Simulation summary

Calculations on HfN/HfO₂/SiO₂ (t_HfO₂ = 2.1 nm, t_SiO₂ = 0.5 nm, O plane with 2 C + 1 N, 2nd plane with 3 C + 1 vac.) with Tsu-Esaki tunnelling with the PBEsol/HSE06 barrier and PBEsol band mass yield a log10 of the gate leakage J_leak of -2.24 A/cm².
With Tsu-Esaki tunnelling with the PBEsol/HSE06 barrier and PBEsol band mass, we obtain for the TiN gate on 2.2-nm-thick HfO₂ and 0.7-nm-thick SiO₂ with 3 oxygen-plane and 4 contact-plane vacancies, a capping plane containing 1 Al and 2 Zr, and a second plane containing 2 O a log10 of the gate leakage J_leak of -3.50 A/cm².